First-principles data

According to RPBE on r2SCAN geometries, Co on Ir's site in IrSi (Pnma) (remark: not checked against measurements) has a Co impurity formation energy, referenced to bulk Co and bulk Ir of 0.42 eV.